crystal	space group	case	functional	remark	result
tetragonal Ta4CoP	I422	-	LDA	-	average DOS within approximately ±0.4 eV of the Fermi level 0.702 states/eV per atom
cubic YbPd3	Pm-3m	-	PBEsol	-	average DOS within approximately ±0.4 eV of the Fermi level 4.607 states/eV per atom; G_Hill 49.79 GPa; modulus of elasticity (Hill average) 133.5 GPa; elastic constant C11 176.7 GPa; elastic constant C12 120.8 GPa; elastic constant C44 73.29 GPa
tetragonal ScPt12Sn3	P4/mmm	neutral antisite Sc on the Sn sublattice (ScSn) (site 1 of 2), 32 atoms per supercell	PBEsol	-	average DOS within approximately ±0.4 eV of the Fermi level 0.474 states/eV per atom
hexagonal ScNi6Ge4	P-6m2	Ga atom occupying a Ge lattice site (GaGe) (9-fold site), on 1 of 12 sublattice sites	HSE03	-	average DOS within approximately ±0.4 eV of the Fermi level 0.382 states/eV per atom
tetragonal BaPt2Ga2	I4/mmm	La atom occupying a Ba lattice site (LaBa), on 1 of 5 sublattice sites	HSE06	-	average DOS within approximately ±0.4 eV of the Fermi level 0.482 states/eV per atom
monoclinic Lu4Te2SeS	P2/m	-	AM05	-	average DOS within approximately ±0.4 eV of the Fermi level 0.371 states/eV per atom
WZnAl2	I-4m2	-	PBEsol	-	average DOS within approximately ±0.4 eV of the Fermi level 0.175 states/eV per atom
hexagonal BaIr	P63/mmc	-	PBEsol	doubtful	average DOS within approximately ±0.4 eV of the Fermi level 0.582 states/eV per atom
1T-ZrTe2	P-3m1	-	r2SCAN+SOC	doubtful	average DOS within approximately ±0.4 eV of the Fermi level 0.258 states/eV per atom
tetragonal Ca2ZnGa7	P-4m2	neutral antisite Zn on the Ga sublattice (ZnGa) (site 1 of 5), 30 atoms per supercell	r2SCAN	-	average DOS within approximately ±0.4 eV of the Fermi level 0.236 states/eV per atom
hexagonal LaRh6Si4	P-6m2	-	PBEsol	-	average DOS within approximately ±0.4 eV of the Fermi level 0.363 states/eV per atom
tetragonal MnFe2Pt	I4/mmm	-	PBEsol	not the ground state	average DOS within approximately ±0.4 eV of the Fermi level 1.138 states/eV per atom; spin polarisation of the electronic states near the Fermi level 3.04 %; largest single-site spin moment (m_max) 3.091 μB